DFT results

Within optB88-vdW, ScIn2Se4 (space group R-3m) (remark: doubtful: it includes the strain energy of another functional's geometry) is found to have a heat of formation of -0.93 eV atom⁻¹.